Calculated properties

The initial uptake of TaCl5 after the inhibitor aniline (100 Pa; a full layer wherever it stays) on clean Mo(110) vs. amorphous SiO$_2$ with 4.1 OH/nm² (gas-phase precursor at a pressure of 10 Pa) was studied in transition-state theory on r2SCAN+rVV10 (no better than guessing on published processes) (remark: this method missed its lab check on sticking probabilities; first steps on ideal surfaces, not a film's selectivity; one patch of a glass that a learned potential made; the slab has a lower form; this approach missed its lab check on selectivity), where its log10 of the Mo(110)/SiO$_2$ uptake rate ratio at 250 °C equals -7.2, its log10 of the Mo(110)/SiO$_2$ uptake rate ratio at 400 °C equals -6.5 and its log10 of the Mo(110)/SiO$_2$ uptake rate ratio at 550 °C equals -5.9.